{"formula": "unsupported w-GaN(0001) film (P6_3mc, 7 cation layers)", "case": "2×2 lateral cell of 35 Å², positive face decorated with OH⁻ and negative face with H⁺, 3 per face per cell", "xc": "r2SCAN+rVV10", "remark": "not checked against measurements", "average cation Bader charge in cation layer 7 (counted from the positive polar surface) [e]": 1.63}